First-principles data

hafnium molybdenum carbide HfMoC2 (P63/mmc), temperature: 300, grain: 20 | DFT (r2SCAN) (remark: without scattering by electrons; metallic, and in good metals electrons carry most of the heat; the lattice part leaves out scattering by electrons, so may be too high) | r2SCAN Boltzmann-transport lattice thermal conductivity κl along the best-conducting direction at 300 K: 83.03 W m-1 K-1 | Tr(κL)/3 of the isotopically pure material at 300 K (BTE, r2SCAN functional): 101.41 W m-1 K-1 | lattice thermal conductivity along the a axis at 300 K from the Boltzmann transport equation with r2SCAN: 83.03 W m-1 K-1 | lattice thermal conductivity along the b axis at 300 K (BTE, r2SCAN): 83.03 W m-1 K-1 | c-axis lattice thermal conductivity at 300 K from the Boltzmann transport equation with r2SCAN: 34.57 W m-1 K-1
Al4SiC4 (Pnma), temperature: 300 | DFT (r2SCAN) | r2SCAN Boltzmann-transport lattice thermal conductivity κl along the best-conducting direction at 300 K: 20.39 W m-1 K-1 | Tr(κL)/3 of the isotopically pure material at 300 K (BTE, r2SCAN functional): 18.69 W m-1 K-1 | 4ph scattering rate Γ_4ph normalised by the total rate for heat-carrying modes at 300 K (BTE with r2SCAN force constants): 5.5 % | Λ at κ_cum/κL = 0.5 (r2SCAN phonon BTE, 300 K): 62.5 nm | lattice thermal conductivity along the a axis at 300 K from the Boltzmann transport equation with r2SCAN: 18.77 W m-1 K-1 | lattice thermal conductivity along the b axis at 300 K (BTE, r2SCAN): 20.39 W m-1 K-1
barium cadmium sulfide BaCdS2 (Pnma) | DFT (r2SCAN) | r2SCAN Boltzmann-transport lattice thermal conductivity κl along the best-conducting direction at 300 K: 1.65 W m-1 K-1 | κL(isotopically pure)/κL(natural) − 1 (r2SCAN, 300 K): 0.7 %
lithium scandium oxide LiScO2 (I41/amd) | DFT (r2SCAN) | r2SCAN Boltzmann-transport lattice thermal conductivity κl along the best-conducting direction at 300 K: 5.81 W m-1 K-1
PbCl2-type YbH2 | DFT (r2SCAN) | r2SCAN Boltzmann-transport lattice thermal conductivity κl along the best-conducting direction at 300 K: 10.41 W m-1 K-1
LaCdAsO (P4/nmm) | DFT (r2SCAN) | r2SCAN Boltzmann-transport lattice thermal conductivity κl along the best-conducting direction at 300 K: 4.52 W m-1 K-1
GaSiO3 (P-31m) | DFT (r2SCAN) | r2SCAN Boltzmann-transport lattice thermal conductivity κl along the best-conducting direction at 300 K: 49.70 W m-1 K-1
indium selenide In4Se3 (Pnnm) | r2SCAN+rVV10 | r2SCAN Boltzmann-transport lattice thermal conductivity κl along the best-conducting direction at 300 K: 1.18 W m-1 K-1